First-principles data

r²SCAN run on CuAl2-type Ta2Ni finished: N(E) within ~0.2 eV of EF = 0.939 states/eV per atom
PBE0@PBE run on SnGe2O6 (C2) finished: theoretical Eg^dir = 5.144 eV
HSE06@PBE run on ordered Hg0.25Cd0.75S0.5Se0.5 (Pmm2), lattice parameters set to HgZn3S2Se2 values finished: theoretical Eg^dir = 1.494 eV
PET-OMat-S (machine-learned potential) run on In3GaYN5 (R3m) finished: E_form = -0.32 eV/atom
PBEsol run on SnHgSeTe (R3m) finished: volume = 26.5 Å³/atom
PBEsol run on Nb3Si4C5Ge2 (Cm) finished: volume = 12.3 Å³/atom
PBE run on ordered PbHf0.5Ti0.5O3 (Imm2) (remark: doubtful) finished: effective mass of electrons = 0.96 m0
PBEsol run on NaNbN2 (R-3m), +2% isotropic strain within the (0001) plane (remark: doubtful) finished: directionally averaged hole effective mass (harmonic mean) = 0.304 m0
PBE run on Ca2Zn3O5 (Immm), under 8 GPa finished: theoretical Eg^dir = 1.181 eV
PBEsol run on Li2NbOsO6 (R3), +2.4% (0001) biaxial strain, out-of-plane dimension fixed finished: N(E) within ~0.2 eV of EF = 0.540 states/eV per atom
GFN1-xTB (tight binding) run on 2H-WSe2 finished: wavenumber of the lowest-lying optical phonon at the Brillouin zone centre (negative if imaginary) = 23.75 cm-1
PET-OMat-S (machine-learned potential) run on Ag5NiSn2 (Pmmn) finished: volume = 18.3 Å³/atom
PBE run on Au2Cu2InAg (I4mm) finished: E_form = 0.03 eV/atom
GLLB-SC run on ordered Cd0.5Zn0.5Te (R3m), +2% isotropic strain within the (0001) plane finished: effective mass of electrons = 0.08 m0
PBE run on Ta2AsP (Pmm2) finished: volume = 16.8 Å³/atom
PBEsol run on MnFeOS (R3m) finished: magnetic moment = 1.77 Bohr magnetons per atom
PET-OMAD-S (machine-learned potential) run on In2B4NSb5 (P3m1) finished: E_form = 0.49 eV/atom
PET-OMAD-S (machine-learned potential) run on Hf4Ti2C3N3 (Pm) finished: volume = 11.1 Å³/atom
PBE+D3(BJ) run on ZrSnO4 (P-3m1), +1.5% isotropic strain within the (0001) plane finished: theoretical Eg^dir = 2.017 eV
PBE run on α-MnTe (P63/mmc), uniaxially strained by -0.5% along [1-100] finished: magnetic moment = 0.00 Bohr magnetons per atom
PET-MAD-S 1.6 (machine-learned potential) run on ordered Cd0.4Hg0.2Zn0.4S (Cm) finished: G_VRH = 20.80 GPa, VRH-averaged elastic modulus E = 56.30 GPa
PET-MAD-S 1.6 (machine-learned potential) run on LiAgCl2 (I41/amd) finished: volume = 19.6 Å³/atom
r²SCAN run on ZnSnSb2 (I-42d) finished: wavenumber of the lowest-lying optical phonon at the Brillouin zone centre (negative if imaginary) = 49.10 cm-1
HSE06 run on Na2Nb2O3Te3 (R3m) finished: theoretical electronic band gap = 0.00 eV